Calculated properties

When AgCu5 in Cmmm is calculated with hybrid DFT (HSE06), the formation energy is 0.05 eV/atom.
We ran SevenNet-l3i5 (machine-learned potential) on Ba2Sn3O8 in C2/m and found that its formation energy is -2.07 eV/atom.
We ran SevenNet-l3i5 (machine-learned potential) on HfMoGe in Pnma (+3% biaxial strain parallel to (100)) (remark: without LO-TO splitting) and found that its highest zone-center phonon is 258 cm-1.
We ran hybrid DFT (HSE06) on CaOBr in C2/m and found that its computed band gap is 4.80 eV.
When CsCu2BiCl6 in R-3 (at 1 GPa) is calculated with DFT (PBEsol) (remark: without LO-TO splitting), the highest zone-center phonon is 285 cm-1.
When AlB2P2As in I-4m2 (+1% biaxial strain parallel to (001)) is calculated with hybrid DFT (HSE06), the computed band gap is 1.40 eV.
When BaZnOSe in P3m1 (constrained to the BaZnOTe lattice) is calculated with PET-MAD-S 1.6 (machine-learned potential), the lowest optical phonon at the zone centre (negative if imaginary) is 66.01 cm⁻¹.
We ran PET-OMAD-S (machine-learned potential) on MgBeSi2P4 in I-4 and found that its lowest optical phonon at the zone centre (negative if imaginary) is 130.7 cm⁻¹.